First-principles data

We ran HSE on an Al_{Sc}⁰ center in monoclinic ordered Sc0.5Ga0.25Al0.25N in No. 12 (32-atom cell, from the pure elements) (remark: doubtful: it includes the strain energy of another functional's geometry) and found that its ΔEf is 1.8 eV.